Simulation summary

HSE06 run on (Al2Ga)≡N• dangling bond near the Si3N4/polar Al0.25Ga0.75N interfaces, 0.8 Å into the Al0.25Ga0.75N from interface 2, the N face, (000-1), of Al0.25Ga0.75N against Si3N4, total charge 0, reaction: N• + H2 → N-H + H (remark: one path at one site in one model; the released atom ends up bonded, not free; not checked against measurements) finished: energy at the top of the minimum-energy path relative to the unreacted neutral dangling bond and isolated H2 = 0.41 eV, reaction energy ΔE_r with non-interacting reactants and non-interacting products = -0.30 eV
RPBE run on Ge3≡Ge• dangling bond near the GeO2/Ge(001) interface, 1.5 Å into the Ge from interface 2, total charge 0, reaction: Ge• + H2 → Ge-H + H (remark: one path at one site in one model; the released atom ends up bonded, not free; not checked against measurements) finished: energy at the top of the minimum-energy path relative to the unreacted neutral dangling bond and isolated H2 = 1.34 eV, reaction energy ΔE_r with non-interacting reactants and non-interacting products = 1.79 eV
HSE06 run on an N dangling bond (backed by three Ga) near the interface of Si3N4 on the polar faces of GaN, 0.9 Å into the GaN from interface 2, the N face, (000-1), of GaN against Si3N4, total charge 0, reaction: N• + H2 → N-H + H (remark: one path at one site in one model; the released atom ends up bonded, not free; an end point may not be fully relaxed; more than one step, with one saddle converged; not checked against measurements) finished: energy at the top of the minimum-energy path relative to the unreacted neutral dangling bond and isolated H2 = 0.44 eV
r²SCAN+rVV10 run on N dangling bond bonded to three Ga in the Al2O3/GaN(0001) interfacial region, 1.1 Å into the GaN from interface 2, the N face, (000-1), of GaN against Al2O3, total charge 0, reaction: N• + H2 → N-H + H (remark: one path at one site in one model; the released atom ends up bonded, not free; a doubtful saddle; no saddle lies above both ends; not checked against measurements) finished: energy at the top of the minimum-energy path relative to the unreacted neutral dangling bond and isolated H2 = 0.48 eV